Simulation summary

C42H24N16Se2 in P-1 / DFT-LDA / heat of formation 0.2 eV atom⁻¹
ordered Ba0.5Sr0.5HgSb in P-3m1, #164 / GGA-PBEsol / heat of formation -0.7 eV atom⁻¹
PtSnSe3 in C2/m / rev-vdW-DF2 / heat of formation -0.3 eV atom⁻¹
La1 Se1 Te1 Tl1 in R3m, #160 / HSE / heat of formation -1.5 eV atom⁻¹
B2 Cd1 Te4 in I422, #97 / GGA-PBEsol / heat of formation 0.2 eV atom⁻¹
Au1 Ba1 Si1 Zn2 in I4mm, #107 / MACE-MPA-0 (machine-learned potential) / heat of formation -0.4 eV atom⁻¹
Ag4 Co1 Ni3 in R3m, #160 / MACE-MPA-0 (machine-learned potential) / heat of formation 0.3 eV atom⁻¹
C1 V3 in Cmcm, #63 / mBEEF (remark: doubtful: it includes the strain energy of another functional's geometry) / heat of formation -0.4 eV atom⁻¹
Au2 Ir3 in R-3m, #166 / r²SCAN / heat of formation 0.3 eV atom⁻¹
ZrNbN in P4/nmm / GGA-PBEsol / heat of formation -1.2 eV atom⁻¹
Ge6 Pt1 Se3 Te4 in R3m, #160 / r2SCAN+rVV10 / heat of formation -0.1 eV atom⁻¹
C16H22Se8 in P-1, #2 / r2SCAN+D3(BJ) / heat of formation 0.1 eV atom⁻¹
BaRhIrSn2 in P4/nmm / GGA-PBEsol / heat of formation -0.5 eV atom⁻¹
Ag3 Au4 Co2 In1 in Amm2, #38 / HSE (remark: not the ground state; doubtful: it includes the strain energy of another functional's geometry) / heat of formation -0.1 eV atom⁻¹
Zr3MnAl3Si2 in P-62m / SevenNet-l3i5 (machine-learned potential) / heat of formation -0.7 eV atom⁻¹
lithium ruthenate in Immm, #71 / GGA-PBEsol (remark: doubtful) / heat of formation -1.6 eV atom⁻¹
Fe1 Sn3 Sr1 in I4mm, #107 / SCAN+rVV10 (remark: doubtful: it includes the strain energy of another functional's geometry) / heat of formation -0.3 eV atom⁻¹
Al1 Mg2 Y3 in P-3m1, #164 / WC / heat of formation -0.2 eV atom⁻¹
Al4 As5 In2 P1 in P3m1, #156 / GGA-PBEsol / heat of formation -0.3 eV atom⁻¹
As1 Li1 S1 Se1 in Cm, #8 / HSE / heat of formation -0.6 eV atom⁻¹
Cd2 Pt1 Sn1 in Cmc2_1, #36 / r²SCAN / heat of formation -0.3 eV atom⁻¹
Rb3TaSe4 in I-43m / GGA-PBEsol / heat of formation -1.1 eV atom⁻¹
ordered Sc2S0.5Se2.5 in C2/m, #12 / AM05 (remark: doubtful: it includes the strain energy of another functional's geometry) / heat of formation -1.7 eV atom⁻¹
Ag2 Hg1 S3 Se1 Sn1 in Pc, #7 / GGA-PBEsol / heat of formation -0.2 eV atom⁻¹